Formula; Space group; Case; Theory; Remark; Result
trigonal Zn2MgS3; P3m1, trigonal; +0.5% biaxial strain in the (0001) plane; LDA; -; "strain energy per atom 0.447 meV/atom; average of the two in-plane principal stresses (tension taken as positive) 0.720 GPa"
hexagonal Ti4C2SbAs; P-6m2, hexagonal; on the lattice of Sc4C2SbAs; HSE06; -; computed electronic band gap 0.00 eV
trigonal SrRb2O2; P-3m1, trigonal; -; SevenNet-l3i5 (machine-learned potential); -; mean atomic volume 26.9 Å³/atom
tetragonal AlNi2AgO4; I-42m, tetragonal; -; SevenNet-l3i5 (machine-learned potential); -; mean atomic volume 12.6 Å³/atom
tetragonal ordered Ba0.25Sr0.75NiSi; I4mm, tetragonal; at 3 GPa; r2SCAN; -; mean atomic volume 20.7 Å³/atom
Ba2SrCd2; P-3m1; -; PBEsol; -; bulk elastic modulus 17 GPa
rock salt InN; Fm-3m, cubic; +6.75% shear strain between [110] and [001]; LDA; -; DOS within ~0.2 eV of EF 0.029 states/eV per atom
AuInAg2; P4/mmm; -; PET-OMat-S (machine-learned potential); without LO-TO splitting; maximum zone-center phonon frequency (no LO-TO splitting) 134 cm-1